crystal, symmetry, functional, switching barrier upper bound [meV/atom], polar well depth upper bound [meV/atom]
Te₂SO₇, Pmn2₁, r2SCAN+rVV10, 155, 155
LiSi₂N₃, Cmc2₁, DFT-r2SCAN, 287, 287